Computed values

HISS run on CuV5 in Cmmm, (010) surface plane, 12.0 Å film (remark: doubtful: it includes the strain energy of another functional's geometry) finished: surface energy = 3.27 J/m^2
GGA-PBEsol run on GaIn4Te3Se2 in R-3m, (11-20) surface plane, 8.4 Å film finished: surface energy = 0.31 J/m^2
optB88-vdW run on ZnV2N in R-3m, (11-20) surface plane, 5.7 Å film (remark: doubtful: it includes the strain energy of another functional's geometry) finished: surface energy = 2.63 J/m^2
GGA-PBEsol run on HgCdMgTe3 in Cm, (010) surface plane, 6.9 Å film finished: surface energy = 0.28 J/m^2
BEEF-vdW run on HoOH in F-43m, (110) surface plane, 3.7 Å film (remark: doubtful: it includes the strain energy of another functional's geometry) finished: surface energy = 0.88 J/m^2
r2SCAN meta-GGA run on MoTa2 in C2/m, (100) surface plane, 16.0 Å film finished: surface energy = 3.19 J/m^2
HSE06 hybrid DFT run on HgCu2SiS3Se in Cm, (010) surface plane, 3.9 Å film finished: surface energy = 0.37 J/m^2
r2SCAN meta-GGA run on LaBaNO in R3m, (11-20) surface plane, 7.5 Å film finished: surface energy = 0.81 J/m^2
rSCAN run on SnGeBi2Se5 in Cm, (010) surface plane, 11.6 Å film (remark: doubtful: it includes the strain energy of another functional's geometry) finished: surface energy = 0.13 J/m^2
DFT-LDA run on Hf3Si in I4/mmm, (100) surface plane, 4.1 Å film (remark: doubtful: it includes the strain energy of another functional's geometry) finished: surface energy = 2.01 J/m^2
MACE-MPA-0 (machine-learned potential) run on W3Ta in Immm, (100) surface plane, 9.5 Å film finished: surface energy = 3.82 J/m^2
r2SCAN meta-GGA run on Ta2AlC MAX phase in P63/mmc, (11-20) surface, 6.1 Å film finished: surface energy = 2.93 J/m^2
HSE06 hybrid DFT run on InPt2Sc2 in P4/mbm, (101) surface plane, 12.1 Å film (remark: doubtful: it includes the strain energy of another functional's geometry) finished: surface energy = 1.43 J/m^2
HSE03 run on GaVO4 in Cmcm, (110) surface, 9.2 Å film (remark: doubtful: it includes the strain energy of another functional's geometry) finished: surface energy = 2.09 J/m^2
GGA-PBEsol run on IrRu5Ti6 in Immm, (001) surface plane, 19.4 Å film finished: surface energy = 2.74 J/m^2
r2SCAN meta-GGA run on CuNi4Co in P4/mmm, (101) surface plane, 4.8 Å film finished: surface energy = 2.36 J/m^2
MS0 run on PdAu2Zn2 in R-3m, (0001) surface, 9.5 Å film (remark: doubtful: it includes the strain energy of another functional's geometry) finished: surface energy = 1.00 J/m^2
vdW-DF run on Ag3PTe4 in Pmn21, (110) surface plane, 11.3 Å film (remark: doubtful: it includes the strain energy of another functional's geometry) finished: surface energy = 0.15 J/m^2
PET-MAD-S 1.6 (machine-learned potential) run on MoPt2Ge3 in Pmc21, (110) surface, 10.1 Å film finished: surface energy = 1.47 J/m^2
r2SCAN meta-GGA run on Ir2ZrCa in P4/mmm, (110) surface plane, 4.5 Å film finished: surface energy = 1.44 J/m^2
PET-MAD-S 1.6 (machine-learned potential) run on HfVGe in P4/nmm, (100) surface, 3.7 Å film finished: surface energy = 2.47 J/m^2
EAM (force field) run on MgPd3Au3 in P63/m, (10-10) surface, 12.8 Å film finished: surface energy = 1.38 J/m^2
HSE06 hybrid DFT run on GaIn3PAs3 in P3m1, (11-20) surface plane, 4.2 Å film finished: surface energy = 0.42 J/m^2
HSEsol+SOC run on ScLuY2O6 in P-6m2, (11-20) surface plane, 5.4 Å film (remark: doubtful: it includes the strain energy of another functional's geometry) finished: surface energy = 1.48 J/m^2